Computed values

Task: estimate the r2SCAN+rVV10 result for tetragonal ZnCoTe2 (P-4m2, No. 115).
Answer: formation enthalpy -0.15 eV atom⁻¹

Q: What does PBEsol give for Zr6CO2 (P-31m)?
A: The C33 is 288.0 GPa, the C44 is 59.77 GPa, the Poisson's ratio (Voigt–Reuss–Hill average) is 0.319, the polycrystalline longitudinal sound velocity is 6.192 km/s, the transverse sound velocity vt of the polycrystalline aggregate is 3.193 km/s and the Debye temperature (elastic) is 424.3 K.

Q: What does r2SCAN give for monoclinic SrMg4O5 (C2/m, No. 12) (biaxially strained by +4.5% in the (001) plane, cell otherwise fixed)?
A: The ⟨dNN⟩ is 2.119 Å, the minimum first-shell distance around Sr is 2.484 Å and the longest center-to-vertex distance in the Sr coordination polyhedron is 2.607 Å.

Q: What does PET-MAD-S 1.6 (machine-learned potential) give for hexagonal Sc6Sn2As (P-62m, No. 189) (remark: without LO-TO splitting)?
A: The highest optical phonon frequency at Γ is 252 cm^-1.